C1 N1 Ni3 (Cmcm) was studied in r²SCAN, where its mean density of states in a window of roughly ±0.4 eV centred on E_F equals 0.535 states/eV per atom.
Au1 Ni1 Sn4 (P21/c) was studied in HSE06, where its mean density of states in a window of roughly ±0.4 eV centred on E_F equals 0.349 states/eV per atom.
A neutral oxygen vacancy (site 5 of 5) in strontium hexaferrite (SrFe12O19) (supercell of 64 atoms) was studied in r²SCAN+rVV10, where its mean density of states in a window of roughly ±0.4 eV centred on E_F equals 0.319 states/eV per atom, its spin polarization near the Fermi level equals -52.79 %, its total spin moment m_s of the cell equals 117.9 μB and its largest local magnetic moment (spin contribution) equals 4.097 μB.
Substitutional gold on the ruthenium site in Al4 Cu2 Ir2 Ru1 (C2) (1 in every 4 substituted) was studied in GGA-PBEsol, where its mean density of states in a window of roughly ±0.4 eV centred on E_F equals 0.579 states/eV per atom.
Within r²SCAN+rVV10, substitutional rhodium on the cobalt site (next to 6 Co, 3 Cu and 3 Ni) in Co4 Cu1 Ni1 (R3) (1 in every 16 substituted) is found to have a mean density of states in a window of roughly ±0.4 eV centred on E_F of 0.812 states/eV per atom, a spin polarization near the Fermi level of -68.12 %, a total spin moment m_s of the cell of 31.62 μB and a largest local magnetic moment (spin contribution) of 1.965 μB.
Substitutional cadmium on the gold site in Au2 Ca1 In1 (Fm-3m) (1 in every 16 substituted) was studied in GGA-PBEsol, where its mean density of states in a window of roughly ±0.4 eV centred on E_F equals 0.369 states/eV per atom.
Within HISS, substitutional calcium on the niobium site in L12 NbRh3 (x_Ca = 25%) is found to have a mean density of states in a window of roughly ±0.4 eV centred on E_F of 0.492 states/eV per atom.
Substitutional cadmium on the palladium site (site 1 of 4) in Ag2 Cr1 Pd9 (P4/mmm) (1 in every 18 substituted) was studied in HSE06 (remark: not the ground state), where its mean density of states in a window of roughly ±0.4 eV centred on E_F equals 0.483 states/eV per atom, its spin polarization near the Fermi level equals 34.60 % and its largest local magnetic moment (spin contribution) equals 3.707 μB.
Within r²SCAN, substitutional lithium on the gallium site in Fe6 Ga1 Si1 (P4/mmm) (1 in every 4 substituted) is found to have a mean density of states in a window of roughly ±0.4 eV centred on E_F of 0.715 states/eV per atom, a spin polarization near the Fermi level of -44.77 %, a total spin moment m_s of the cell of 54.47 μB and a largest local magnetic moment (spin contribution) of 2.535 μB.
O5 Sr2 Ti2 (P4/mmm) was studied in HISS+SOC, where its mean density of states in a window of roughly ±0.4 eV centred on E_F equals 0.155 states/eV per atom.
Substitutional chlorine on the selenium site (site 2 of 2) in La4 Sb1 Se3 (Pmmm) (1 in every 12 substituted) was studied in r²SCAN+D3(BJ)-ATM, where its mean density of states in a window of roughly ±0.4 eV centred on E_F equals 0.583 states/eV per atom.
Within HSE06, a neutral Se interstitial in Ni3GeSe4 (I-42m) (32-atom cell) (remark: doubtful: the cells may differ in a second way, such as a distortion that only some of them made, so their differences needn't come from the stated change) is found to have a mean density of states in a window of roughly ±0.4 eV centred on E_F of 0.368 states/eV per atom.
Se1 Te3 Ti1 Zr1 (Pm) was studied in MS1, where its mean density of states in a window of roughly ±0.4 eV centred on E_F equals 0.346 states/eV per atom.
Substitutional tin on the gallium site in Ga1 Sc1 Ta1 (P4/nmm) (1 in every 8 substituted) was studied in LAK, where its mean density of states in a window of roughly ±0.4 eV centred on E_F equals 0.537 states/eV per atom.
S substituting for O in Ba2LiOsO6 (Fm-3m) (4.17% S) was studied in r²SCAN, where its mean density of states in a window of roughly ±0.4 eV centred on E_F equals 0.507 states/eV per atom.
Substitutional cadmium on the indium site (site 2 of 3) in Ag1 Ba2 In4 Zn3 (C222) (1 in every 12 substituted) was studied in r²SCAN, where its mean density of states in a window of roughly ±0.4 eV centred on E_F equals 0.505 states/eV per atom.
Substitutional boron on the carbon site in Au1 C1 Ni3 (Pm-3m) (1 in every 7 substituted) was studied in r²SCAN+rVV10, where its mean density of states in a window of roughly ±0.4 eV centred on E_F equals 0.801 states/eV per atom, its spin polarization near the Fermi level equals -10.95 %, its total spin moment m_s of the cell equals 5.034 μB and its largest local magnetic moment (spin contribution) equals 0.234 μB.
Substitutional strontium on the calcium site in Bi1 Ca2 Pd3 (R-3m) (x_Sr = 6.25%) was studied in MS-B86bl, where its mean density of states in a window of roughly ±0.4 eV centred on E_F equals 0.446 states/eV per atom.
Within AM05, Cr1 Ru2 Zn1 (P4/mmm) is found to have a mean density of states in a window of roughly ±0.4 eV centred on E_F of 0.899 states/eV per atom.
Within r²SCAN, a neutral aluminum vacancy (next to 9 Al and 3 W) in Al5 W1 (P-1) (supercell of 36 atoms) is found to have a mean density of states in a window of roughly ±0.4 eV centred on E_F of 0.187 states/eV per atom.
Within mBEEF, Ce2 Cu1 Mg4 Pt1 (Pm) (remark: doubtful: the average over energy may be far from the value at the Fermi level itself, and can even change the other way) is found to have a mean density of states in a window of roughly ±0.4 eV centred on E_F of 1.038 states/eV per atom and a spin polarization near the Fermi level of 50.33 %.
A neutral titanium vacancy (site 1 of 2) in Cu1 Ga1 N2 Ti4 (P-6m2) (supercell of 32 atoms) was studied in HSE06, where its mean density of states in a window of roughly ±0.4 eV centred on E_F equals 0.358 states/eV per atom.
Within GGA-PBEsol, a neutral aluminum-on-gallium antisite defect in Al3 As2 Ga1 N2 (Pm) (supercell of 32 atoms) is found to have a mean density of states in a window of roughly ±0.4 eV centred on E_F of 0.055 states/eV per atom.
Substitutional tantalum on the hafnium site (next to 6 C) in C1 Hf1 N1 Zr1 (P3m1) (1 in every 8 substituted) was studied in HISS, where its mean density of states in a window of roughly ±0.4 eV centred on E_F equals 0.216 states/eV per atom.
Li substituting for Zn in Mg6ZnAl (C2/m) (1 in 4) was studied in SG4, where its mean density of states in a window of roughly ±0.4 eV centred on E_F equals 0.390 states/eV per atom.
Within HSE06, a neutral yttrium-on-aluminum antisite defect in Al2 Cu3 Y1 (Cmcm) (supercell of 24 atoms) is found to have a mean density of states in a window of roughly ±0.4 eV centred on E_F of 0.345 states/eV per atom.
Within HSE06, substitutional titanium on the chromium site in B2 Cr1 Ta2 (P4/mbm) (1 in every 6 substituted) is found to have a mean density of states in a window of roughly ±0.4 eV centred on E_F of 0.220 states/eV per atom.
Substitutional oxygen on the selenium site in 1T-titanium diselenide (1 in every 18 substituted) was studied in rev-vdW-DF2, where its mean density of states in a window of roughly ±0.4 eV centred on E_F equals 0.338 states/eV per atom.
Substitutional sulfur on the nitrogen site in C1 N2 Nb2 W1 (P-6m2) (1 in every 8 substituted) was studied in optB88-vdW, where its mean density of states in a window of roughly ±0.4 eV centred on E_F equals 0.278 states/eV per atom.
Within HSE03, Sr2PdNiAs4 (Pm) is found to have a mean density of states in a window of roughly ±0.4 eV centred on E_F of 0.322 states/eV per atom.
A neutral Pt vacancy in CaPdPtGe2 (I-4m2) (25-atom cell) was studied in WC, where its mean density of states in a window of roughly ±0.4 eV centred on E_F equals 0.493 states/eV per atom.
Within r²SCAN, a neutral copper vacancy (site 2 of 3) in Cu4 S1 Te2 (P21/m) (supercell of 28 atoms) is found to have a mean density of states in a window of roughly ±0.4 eV centred on E_F of 0.500 states/eV per atom.